Compound & Space group & Theory & Remark & Result \\
\hline
CaZnCo2F8 & Cmmm & r2SCAN+U & - & √⟨u_a²⟩ of Co at 298 K 0.084 Å; u$_{rms}$(Co) along b at 298 K 0.100 Å; u$_{rms}$,∥c(Co, 298 K) 0.076 Å; √⟨u_a²⟩ of F at 298 K 0.138 Å; u$_{rms}$(F) along b at 298 K 0.133 Å; u$_{rms}$,∥c(F, 298 K) 0.099 Å \\
C10H10LiNO3 & C2, monoclinic & r2SCAN+rVV10 and r2SCAN & - & 46 component of the elastic stiffness tensor in Voigt notation 1.2 GPa \\
gamma-lithium iron dioxide & - & r2SCAN+U & - & shortest Fe–O bond length 2.02 Å; shortest Li–O bond length 2.03 Å \\
Ag2ZnSnTeS3 & Cm, monoclinic & r2SCAN + spin-orbit coupling & The undoped crystal's own electrons and holes change the coefficient by 10 μV/K or more up to 10¹⁹ per cm³ at 600 K and up to 10²⁰ at 900 K, and the second set's often at heavier doping and lower temperature too. Those values, of which some even have their sign reversed, hang on the gap, and on giving electrons and holes the same relaxation time. r2SCAN usually makes a gap too narrow. HSE06 gives these bands a gap of 0.89 eV & electrical conductivity per relaxation time σ/τ of the undoped material in its most conductive direction at 300 K 0.0035 ×10¹⁸ per Ω m s; electrical conductivity per relaxation time σ/τ of the undoped material in its most conductive direction at 600 K 0.28 ×10¹⁸ per Ω m s; electrical conductivity per relaxation time σ/τ of the undoped material in its most conductive direction at 900 K 1.4 ×10¹⁸ per Ω m s; undoped σ/τ along the second-best conducting axis at 300 K 0.0025 ×10¹⁸ per Ω m s; undoped σ/τ along the second-best conducting axis at 600 K 0.21 ×10¹⁸ per Ω m s; undoped σ/τ along the second-best conducting axis at 900 K 1.0 ×10¹⁸ per Ω m s \\